BLYP predicts that Al2Se3 (space group #109) has a calculated smallest direct gap of 2.659 eV. As measured, Al2Se3 (defect wurtzite, P63mc) has a band gap of 3.1 eV (300 K).

N12 predicts that Pb6SnO8 (space group #225) has a volume of 17.9 Å³/atom.

rSCAN predicts that InSb (space group #53) has a calculated band gap of 0.00 eV. When InSb (zincblende, F-43m) is measured, the band gap is 0.17 eV (300 K).

r2SCAN predicts that BaGe2O5 (space group C2/m) has a calculated smallest direct gap of 2.920 eV.